DFT results

r²SCAN predicts that half-Heusler RhSbZr has a ΔEf of -1.14 eV/atom.
r²SCAN gives Mg15O48OsSi16 (Cm) an average volume per atom of 8.2 A^3/atom.
r²SCAN predicts that the (110) surface of Fe3ZnSb8 (P2/m) has an electron work function of 4.66 eV.
r²SCAN predicts that Al4CoCu3(001) surface (P4/mmm) has a surface energy of 1.44 J/m^2.
r²SCAN gives IrNi2V (P4/mmm) a calculated electronic band gap of 0.00 eV.
HSE06 gives LaSc2N3 (P-3m1) an average volume per atom of 13.5 A^3/atom.
r²SCAN gives interstitial H in TbCu2Ga3 (P6/mmm) (remark: 4f moments left out) a binding energy (BE) of one additional H atom of -0.42 eV, an effective volume of one added hydrogen atom of 3.7 Å3 and a total magnetic moment of the cell with one extra H atom relative to the pristine cell of 0.00 μ_B.
r²SCAN predicts that ullmannite-type NiSbSe(100) surface (no spin) has an electron work function of 4.74 eV.